Within optB88-vdW, the Ta2HfC3(010) surface (Immm) (4.5 Å film) is found to have a computed band gap of 0.00 eV.